DFT results

formula	method	remark	formation energy relative to H2O(g), CH4(g) and H2(g) [eV]
cyclo-C(O)CHCHCHCHCH adsorbed on Rh(100)	r2SCAN+rVV10//rev-vdW-DF2	the same calculation in rev-vdW-DF2 missed its lab check	4.95